Computed values

Q: What does PBEsol give for BeMg3S4 (space group P-43m) (remark: doubtful)?
A: The hole effective mass (harmonic mean over directions) is 0.707 m_0.

Task: estimate the r2SCAN result for Br4 Cs1 O1 V1 (space group C2, no. 5) (remark: doubtful).
Answer: hole effective mass (harmonic mean over directions) 2.991 m_0

Q: What does optB86b-vdW give for Li1 O8 Ta3 (space group Cm, no. 8) (remark: doubtful)?
A: The hole effective mass (harmonic mean over directions) is 3.916 m_0.

Q: What does r2SCAN give for Hg1 K1 Li1 S2 (space group I$\bar{4}$m2, no. 119)?
A: The hole effective mass (harmonic mean over directions) is 0.501 m_0.

Task: estimate the r2SCAN result for Cs4TlICl4 (space group I4/m).
Answer: hole effective mass (harmonic mean over directions) 0.611 m_0, highest phonon frequency at q = 0 for the cell used in the calculation 131.4 cm^-1 and mixing energy relative to Cs$_{4}$TlCl$_{5}$ and Cs$_{4}$TlI$_{5}$ in the I4 structure 11.97 meV/atom

Task: estimate the BEEF-vdW result for Hg1 Pb2 Se5 Sn2 (space group Cm, no. 8).
Answer: hole effective mass (harmonic mean over directions) 0.255 m_0

Q: What does r2SCAN give for Ba1 K2 O8 W2 (space group R$\bar{3}$m, no. 166) (remark: doubtful)?
A: The hole effective mass (harmonic mean over directions) is 4.099 m_0.

Task: estimate the PBEsol result for BaSrZnAs2 (space group Cmc21).
Answer: hole effective mass (harmonic mean over directions) 0.232 m_0, arithmetic mean of the Voigt and Reuss shear moduli 26.11 GPa, modulus of elasticity (Hill average) 65.43 GPa, ν$_{VRH}$ 0.253 and speed of sound (longitudinal, polycrystalline) 3.875 km s⁻¹

Q: What does r2SCAN give for Ga4 Sb2 Sn1 Te1 (space group I$\bar{4}$2m, no. 121)?
A: The hole effective mass (harmonic mean over directions) is 0.073 m_0.

Task: estimate the PBEsol result for La1 Mg2 Nb1 O6 (space group R3, no. 146).
Answer: hole effective mass (harmonic mean over directions) 1.629 m_0, arithmetic mean of the Voigt and Reuss shear moduli 60.76 GPa, modulus of elasticity (Hill average) 156.5 GPa, elastic constant C$_{11}$ 236.3 GPa and elastic constant C$_{12}$ 103.1 GPa

Task: estimate the r2SCAN result for Cs1 H5 K2 Rb2 (space group C2/m, no. 12) (remark: doubtful).
Answer: hole effective mass (harmonic mean over directions) 0.988 m_0

Task: estimate the PBEsol result for Cs2H6GeO6 (space group R-3) (remark: doubtful).
Answer: hole effective mass (harmonic mean over directions) 5.184 m_0

Task: estimate the r2SCAN+D4 result for Ba2 I6 Rb1 Tl1 (space group R3, no. 146) (remark: doubtful).
Answer: hole effective mass (harmonic mean over directions) 3.039 m_0

Task: estimate the r2SCAN result for Ba1 Cu1 Sc1 Te3 (space group Cmcm, no. 63).
Answer: hole effective mass (harmonic mean over directions) 0.312 m_0

Task: estimate the TASK result for Ba1 I1 Lu1 O6 (space group P312, no. 149) (remark: doubtful).
Answer: hole effective mass (harmonic mean over directions) 6.834 m_0

Task: estimate the r2SCAN result for CaIn2O4 (space group Fd-3m) (remark: doubtful).
Answer: hole effective mass (harmonic mean over directions) 1.806 m_0